PET-OMat-S (machine-learned potential) predicts that GaBP2 in I2_12_12_1 has an aggregate compressional wave velocity VP of 7.539 km/s, a transverse sound velocity vt of the polycrystalline aggregate of 4.592 km/s and a Debye characteristic temperature from elastic data of 602.5 K.